Q: What does r²SCAN molecular dynamics give for the recoil ejection of Ge from the surface of Si0.5Ge0.5(100)-(2×1), with one H on each dimer atom (kick along the outward normal to the Ge atom, which has 3 Ge-Ge and 1 Ge-Si bonds to the surface and lies 2.66 Å below the highest atom, 1.22 nm² cell at 0 K, one trajectory after a recoil of 11.21 eV)?
A: The elevation of Ge relative to its starting height at an elapsed time of 9.7 fs is 0.52 Å, the elevation of Ge relative to its starting height at an elapsed time of 20.75 fs is 1.05 Å, the elevation of Ge relative to its starting height at an elapsed time of 32.67 fs is 1.57 Å, the elevation of Ge relative to its starting height at an elapsed time of 43.49 fs is 2.00 Å, the elevation of Ge relative to its starting height at an elapsed time of 56.69 fs is 2.51 Å and the elevation of Ge relative to its starting height at an elapsed time of 72.09 fs is 3.06 Å.